Simulation summary

We ran r2SCAN meta-GGA on low-density a-InGaZnO4 (4.75 g/cm³) with interstitial H (168-atom sample no. 7) (remark: a learned potential made the glass; the activation energy is too high, to judge by measurements) and found that its long-range migration barrier from the lowest-energy site, charge state +1 is 1.61 eV.